Calculated properties

1. Si [Fd-3m], ordered alloy with Zn on 1 of 16 Si sites, neutral Si15Zn cell of symmetry F-43m: DFT-r2SCAN mean a-axis lattice parameter in terms of the host cell 5.448 Å, solute-induced change in volume ΔV per atom of zinc, referenced to the pure matrix 1.4 Å³
2. indium phosphide (InP) [No. 216], ordered Ga-for-In substitution (1 per 4 In sites), charge-neutral In3GaP4 cell with P-43m symmetry: DFT-r2SCAN mean a-axis lattice parameter in terms of the host cell 5.792 Å, solute-induced change in volume ΔV per atom of gallium, referenced to the pure matrix -11.7 Å³
3. gallium nitride (GaN) [No. 186], ordered Sc-for-Ga substitution (1 per 6 Ga sites), wurtzite-type, modeled with an uncharged Ga5ScN6 cell in space group P31m: DFT-r2SCAN mean a-axis lattice parameter in terms of the host cell 3.246 Å, c_avg (host-cell basis) 5.209 Å, solute-induced change in volume ΔV per atom of scandium, referenced to the pure matrix 5.6 Å³
4. aluminum nitride (AlN) [No. 186], ordered Ga-for-Al substitution (1 per 4 Al sites), wurtzite phase, neutral Al3GaN4 cell with P3m1 symmetry, Ga ordered in complete (0001) layers: DFT-r2SCAN mean a-axis lattice parameter in terms of the host cell 3.125 Å, c_avg (host-cell basis) 5.037 Å, solute-induced change in volume ΔV per atom of gallium, referenced to the pure matrix 2.1 Å³
5. GaAs [F-43m], ordered alloy with C on 1 of 8 Ga sites, neutral Ga7CAs8 cell of symmetry F-43m: DFT-r2SCAN mean a-axis lattice parameter in terms of the host cell 5.572 Å, solute-induced change in volume ΔV per atom of carbon, referenced to the pure matrix -18.6 Å³
6. Ge [Fd-3m], ordered alloy with Sn on 1 of 8 Ge sites, neutral Ge7Sn cell of symmetry P-43m: RPBE mean a-axis lattice parameter in terms of the host cell 5.939 Å